Computed values

formula & space group & theory & remark & result \\
\hline
magnesium cadmium tin arsenide (MgCdSn2As4) & I-4 & r2SCAN + spin-orbit coupling & The undoped crystal's own electrons and holes change the coefficient by 10 μV/K or more up to 10¹⁸ per cm³ at 600 K and up to 10¹⁹ at 900 K, and the second set's often at heavier doping and lower temperature too. Those values, of which some even have their sign reversed, hang on the gap, and on giving electrons and holes the same relaxation time. r2SCAN usually makes a gap too narrow. HSE06 gives these bands a gap of 0.80 eV & undoped conductivity over relaxation time (300 K) 6.5e-05 ×10¹⁸ per Ω m s; undoped conductivity over relaxation time (600 K) 0.025 ×10¹⁸ per Ω m s; undoped conductivity over relaxation time (900 K) 0.23 ×10¹⁸ per Ω m s \\
sodium zinc phosphide (NaZnP) & P4/nmm & r2SCAN + spin-orbit coupling & The undoped crystal's own electrons and holes change the coefficient by 10 μV/K or more up to 10¹⁸ per cm³ at 900 K, and the second set's often at heavier doping and lower temperature too. Those values hang on the gap, and on giving electrons and holes the same relaxation time. r2SCAN usually makes a gap too narrow. HSE06 gives these bands a gap of 1.75 eV & undoped conductivity over relaxation time (a, 600 K) 0.00014 ×10¹⁸ per Ω m s; undoped conductivity over relaxation time (a, 900 K) 0.013 ×10¹⁸ per Ω m s; undoped conductivity over relaxation time (c, 600 K) 7e-06 ×10¹⁸ per Ω m s; undoped conductivity over relaxation time (c, 900 K) 0.00048 ×10¹⁸ per Ω m s \\
Cu2ZrTe2Se & C2/m & r2SCAN + spin-orbit coupling & The undoped crystal's own electrons and holes change the coefficient by 10 μV/K or more up to 10¹⁸ per cm³ at 300 K, up to 10¹⁹ at 600 K and up to 10²⁰ at 900 K, and the second set's often at heavier doping and lower temperature too. Those values hang on the gap, and on giving electrons and holes the same relaxation time. r2SCAN usually makes a gap too narrow. HSE06 gives these bands a gap of 0.60 eV & undoped conductivity over relaxation time (third, 300 K) 0.0078 ×10¹⁸ per Ω m s; undoped conductivity over relaxation time (third, 600 K) 0.20 ×10¹⁸ per Ω m s; undoped conductivity over relaxation time (third, 900 K) 0.73 ×10¹⁸ per Ω m s \\
GeS & P2_1/m & HSE06 + spin-orbit coupling & - & undoped conductivity over relaxation time (best conducting, 300 K) 0.00021 ×10¹⁸ per Ω m s; undoped conductivity over relaxation time (best conducting, 600 K) 0.054 ×10¹⁸ per Ω m s; undoped conductivity over relaxation time (best conducting, 900 K) 0.47 ×10¹⁸ per Ω m s; undoped conductivity over relaxation time (second, 300 K) 0.00019 ×10¹⁸ per Ω m s; undoped conductivity over relaxation time (second, 600 K) 0.047 ×10¹⁸ per Ω m s; undoped conductivity over relaxation time (second, 900 K) 0.37 ×10¹⁸ per Ω m s \\